bare Mo(110), C atom (in C11H10Co2O5; bonded to O and Co, and to 3 Mo of the surface; one of 4 alike) of the adsorbed product of the step CCTBA → CO* + C11H10Co2O5* (CCTBA dissociates at its Co-C bond), coverage 0.89 per nm²; r2SCAN+rVV10 (remark: the product may have lower forms); C–O bond length 1.27 Å; C–Co bond length 1.91 Å; minimum C–Mo bond distance to the substrate 2.13 Å; longest C–Mo bond length to the surface 2.35 Å; z coordinate relative to the highest non-hydrogen atom of the slab without adsorbate 1.7 Å